First-principles data

crystal  space group  case  theory  result  experimental value
ordered Mg0.2Cd0.8Se  No. 119  -  DFT-PBEsol  atomic volume 27.8 Å^3/atom  -
ReSrO3  No. 186  -  DFT-PBEsol  formation energy -1.95 eV/atom  -
ZnGaS2Cl  P2/m  -  DFT-PBE  formation energy -0.52 eV/atom  -
TaHfCN  R3m  on the lattice of TaNbCN  DFT (LDA)  average nearest-neighbor distance 2.185 Å; avg. NN distance at the Hf site (6 neighbors) 2.219 Å  -
ZrVSi2  Pmc21  on the lattice of ZrTiSi2  revTPSS  density of states within about 0.2 eV of the Fermi energy 0.664 states/eV per atom  -
CuCo2As2O8  P1  -  PBE+U  atomic volume 12.7 Å^3/atom  -
In3GaAs2Sb2  P-4m2  -  PBEsol+D3  formation energy -0.14 eV/atom  -
Al2LiNaSe4  No. 20  -  DFT (r2SCAN)  theoretical minimum vertical band gap 3.223 eV  -
Al2GaSc2Sb5  No. 44  -  DFT-PBEsol  conduction-band effective mass 0.86 m_0  -
Te-I  -  -  PBE+D3(BJ)  unit-cell parameter a 4.315 Å; c lattice constant 5.973 Å; density ρ 6.600 g cm⁻³  a = 4.457, c = 5.927 Å (hexagonal), density 6.25 g/cm³ (metallic, 293 K)
ordered Cd0.5Zn0.5Se  No. 115  -  DFT-PBE  hole eff. mass (directional harmonic avg.) 0.163 m_0  -
B2NP  No. 187  -  GW (G₀W₀@PBE)  theoretical band gap 0.76 eV  -
Hg5S4Se  R3m  -  PET-MAD-S 1.6 (machine-learned potential)  formation energy -0.23 eV/atom  -
Cd3HgS3Se  No. 156  -  DFT-PBEsol  atomic volume 25.8 Å^3/atom  -
ordered MoSe1.5Te0.5  No. 31  -  PBE+D3(BJ)  atomic volume 20.9 Å^3/atom  -
GaAlIn2SSe3  No. 156  ε = +1.6% along [1-100], all other strain components zero  PBE+D3(BJ)  average nearest-neighbor distance 2.541 Å; smallest first-neighbour distance of selenium 2.486 Å; longest Se–neighbour distance in the first coordination sphere 2.630 Å  -